amorphous InGaZnO4 of low density (5.24 g/cm³), O atom (neighbours Ga at 1.82 Å (which has 4 O), Ga at 1.85 Å (4 O), Ga at 2.01 Å (4 O); 2.6 Å from the defect) at interstitial H (charge -1; as H on metal; nearest metals Ga at 1.6 Å, In at 2.7 Å, Ga at 2.7 Å, Ga at 2.9 Å and Zn at 2.9 Å) / HSE06 on r2SCAN geometries (remark: such values missed their lab check; a learned potential made the glass; usually not the lowest form at this charge) / ¹⁷O quadrupole coupling C_Q (eQV_zz/h) 5.26 MHz / ηQ 0.73